Computed values

Ag$_{3}$SeF$_{2}$ in No. 71
functional: r2SCAN+SOC
density of states within about 0.2 eV of the Fermi level: 0.254 states/eV per atom

MgSc$_{5}$Ni$_{4}$ in No. 123, (110)-oriented surface, 4.5 Å thick layer
functional: HSE06 hybrid DFT
density of states within about 0.2 eV of the Fermi level: 0.603 states/eV per atom

TiNb$_{2}$Cu in No. 99, (110)-oriented surface, 6.9 Å thick layer
functional: optB88-vdW
density of states within about 0.2 eV of the Fermi level: 1.118 states/eV per atom

CoPt3, (111) film, about 11 Å thick
functional: HSE06 hybrid DFT
density of states within about 0.2 eV of the Fermi level: 0.538 states/eV per atom
spin polarisation near the Fermi level: -4.34 %
largest spin moment on one atom: 2.515 μB